Simulation summary

[GGA-PBEsol] PbSi₇C₈ in R3m (remark: without LO-TO splitting): highest phonon wavenumber at q = 0 (without LO–TO splitting) = 930 cm⁻¹
[MACE-MPA-0 (machine-learned potential)] A15 Ta₃Au, (001) in-plane biaxial strain of -0.5% (remark: without LO-TO splitting): highest phonon wavenumber at q = 0 (without LO–TO splitting) = 90 cm⁻¹
[BEEF-vdW] ordered In₀.₇₅Ga₀.₂₅As in P4̄m2, (110) in-plane biaxial strain of +1.5% (remark: without LO-TO splitting): highest phonon wavenumber at q = 0 (without LO–TO splitting) = 227 cm⁻¹
[GAM] PtSi₂ in Fm3̄m (remark: without LO-TO splitting): highest phonon wavenumber at q = 0 (without LO–TO splitting) = 316 cm⁻¹